Computed values

Li2TiF6 (P42/mnm) by r2SCAN meta-GGA => net magnetization 0.00 Bohr magnetons per atom
Li4NiNCl2 (Immm) by r2SCAN meta-GGA => net magnetization 0.00 Bohr magnetons per atom
HfSeS2 (P21/m) by r²SCAN+D4 => net magnetization 0.00 Bohr magnetons per atom
TiGeO4 (I41md) by r2SCAN meta-GGA => net magnetization 0.00 Bohr magnetons per atom
BaSiO3 (P212121) by r2SCAN meta-GGA => net magnetization 0.00 Bohr magnetons per atom
NaBaHg2Sn2 (P-6m2) by DFT (PBE) => net magnetization 0.00 Bohr magnetons per atom
CaYCuAs2 (R3m) by r2SCAN meta-GGA => net magnetization 0.00 Bohr magnetons per atom
NaBaP (P-62m) by r²SCANh => net magnetization 0.00 Bohr magnetons per atom